Task: estimate the DFT-PBEsol result for one Ir atom adsorbed on clean p(2×2)-reconstructed Ge(100) with asymmetric dimers (including reactions with the surface) (remark: the same calculation in r2SCAN+rVV10 missed its lab check; may include a change of the surface itself; an atom lies within the surface; it reacts with the surface, and a lower structure may well be missing).
Answer: E$_{b}$ = E$_{slab}$ + E$_{atom}$ − E$_{slab}$+atom 7.89 eV